Compound & Symmetry & System & Method & Remark & Result & observed \\
\hline
In3GaSe3S & Pm & sheet, 1 layer & PBEsol+D3(BJ) & - & IP 6.05 eV & - \\
CoFe & Cmmm & - & LDA & - & density of states N(E) averaged over approximately E$_F$ ± 0.2 eV 0.887 states/eV per atom; ⟨v$_F$⟩ 3.693 10⁵ m/s; spin polarisation in the vicinity of the Fermi level -66.31 %; largest on-site spin moment 2.646 μ_B & Fe0.5Co0.5 (B2, Pm-3m): ordered moment = 3 μB (for Fe, ordered alloy, approximate value, polarised neutron diffraction) \\
GeSi$_5$N$_8$ & Pm, monoclinic & neutral missing N atom (site 8 of 8), 28-atom cell & GGA-PBE & doubtful & total magnetization of the cell 0.462 μ_B; largest on-site spin moment 0.084 μ_B & - \\
PbSiGe$_2$ & R3m, rhombohedral & neutral missing Pb atom, 28-atom cell & LDA & - & density of states N(E) averaged over approximately E$_F$ ± 0.4 eV 0.272 states/eV per atom & - \\
Si$_2$SnGe & Pmm2, orthorhombic & - & r²SCAN & - & a-axis length 4.085 Å; lattice constant b 12.31 Å; lattice constant c 5.757 Å & - \\
B3 aluminum arsenide(110) & - & 6.1 Å film & GGA-PBE & - & IP 5.35 eV & AlAs (F-43m): ionisation energy = 6 eV \\
Sc2AlGaN4 & Cm & - & PET-MAD-S 1.6 (machine-learned potential) & - & transverse wave speed c$_T$ in a polycrystalline solid 5.365 km s⁻¹; Debye temperature derived from elastic moduli 816.7 K & - \\
Zn6S4SeTe & P3m1 & Sb substituting for Zn (site 3 of 6), 1 in 18 & GGA-PBE & - & total magnetization of the cell 0.996 μ_B; largest on-site spin moment 0.516 μ_B & - \\
cerium monotelluride (CeTe) & Fm-3m, cubic & (001) face, 12.5 Å film & GGA-PBEsol & - & average distance from each atom to its closest neighbor 3.086 Å; height difference between the highest and lowest nuclei in the film 9.866 Å; shortest interatomic distance d$_{min}$ 3.031 Å & - \\
SnGe(0001) & R-3m, rhombohedral & 21.2 Å film, hydrogen-capped & GGA-PBE & - & E$_{vac}$ − E$_F$ 4.54 eV & - \\
Hf$_2$CS & R-3m, rhombohedral & Br replacing S, 1 in 7 & GGA-PBE & - & a-axis length 3.413 Å; lattice constant c 18.27 Å; mean dopant–neighbour distance over the 6 closest atoms 2.801 Å; ΔV$_{atom}$/V$_{atom}$ 1.730 % & - \\
Ge$_4$Si$_3$C & Pm, monoclinic & Sb replacing Ge (site 2 of 4), 25% Sb & GGA-PBE & - & density of states N(E) averaged over approximately E$_F$ ± 0.4 eV 0.239 states/eV per atom & - \\
Si$_3$C$_2$Ge & I-4m2, tetragonal & P replacing Ge, 1 in 5 & r²SCAN & doubtful & lattice constant c 14.41 Å & - \\
LaRu$_3$Si$_2$ & P6/mmm, hexagonal & Ba replacing La, 1 in 6 & GGA-PBEsol & - & density of states N(E) averaged over approximately E$_F$ ± 0.4 eV 0.555 states/eV per atom & - \\
WCrB8 & C2/m & - & r²SCAN & - & density of states N(E) averaged over approximately E$_F$ ± 0.4 eV 0.122 states/eV per atom & - \\
BaPtSi$_3$(100) & I4mm, tetragonal & 8.8 Å film & WC & doubtful & density of states N(E) averaged over approximately E$_F$ ± 0.2 eV 0.370 states/eV per atom & - \\
MoSiC$_2$(11-20) & P6$_3$mc, hexagonal & 6.2 Å film & GGA-PBE & - & surface energy 1.79 J/m^2 & - \\
Si2N2O & Cmc21 & S substituting for N, 1 in 16 & PET-OMat-S+D3(BJ) (machine-learned potential) & - & energy of substitution 3.47 eV & - \\
PtNiSi$_2$(100) & Pmn2$_1$, orthorhombic & 7.0 Å film & LDA & - & E$_{vac}$ − E$_F$ 4.96 eV & - \\
Zr$_2$AlN$_3$(001) & I4/mmm, tetragonal & 20.0 Å film & GGA-PBE & - & density of states N(E) averaged over approximately E$_F$ ± 0.2 eV 0.296 states/eV per atom & - \\
FeB-type TiSi & Pnma & (100) surface, 6.5 Å film & PET-MAD-S 1.6 (machine-learned potential) & - & surface energy 2.68 J/m^2 & - \\
SnSi$_5$C$_6$ & P3m1, trigonal & Al replacing Sn, 1 in 4 & PBEsol+D3 & doubtful: it includes the strain energy of another functional's geometry & energy of substitution -2.08 eV & - \\
CsAlS$_2$ & Fd-3m, cubic & - & GGA-PBE & - & mean atomic volume 33.2 Å3/atom & - \\
Nb$_4$AsP$_3$ & C2, monoclinic & - & SevenNet-l3i5 (machine-learned potential) & - & bulk elastic modulus 188 GPa & - \\
sodium tantalate (NaTaO$_3$) & R3c, rhombohedral & - & LDA & - & highest Gamma-point phonon wavenumber of the calculated cell 957.5 cm⁻¹ & - \\
Hf$_3$S$_5$Te & - & sheet & GGA-PBE & doubtful & electron affinity 4.92 eV & - \\
Ba$_3$Ac & P6$_3$/mmc, hexagonal & - & r²SCAN & - & density of states N(E) averaged over approximately E$_F$ ± 0.4 eV 1.757 states/eV per atom & - \\
Mg2GeSiO6 & R3 & - & HSE06@PBE & - & calculated largest gap near E$_F$ 6.536 eV; calculated E$_{LUMO}$ − E$_{HOMO}$ 6.536 eV & - \\
VMoN$_2$ & P-3m1, trigonal & neutral N interstitial, 36-atom cell, from the pure elements & PET-OMAD-S (machine-learned potential) & - & defect formation enthalpy ΔH$_f$ 3.02 eV & - \\
Mo$_2$AsP(100) & Pmn2$_1$, orthorhombic & 6.6 Å film & r²SCAN & - & calculated electronic band gap 0.00 eV & - \\
MoRu(11-20) & P-6m2, hexagonal & 9.6 Å film & PW91 & - & calculated electronic band gap 0.00 eV & bulk Mo0.5Ru0.5 (alloy): band gap = 0 eV (a metal, no gap) \\
Ge2P2Te & P-3m1 & - & PBE+D3(BJ) & - & mean atomic volume 22.6 Å3/atom & - \\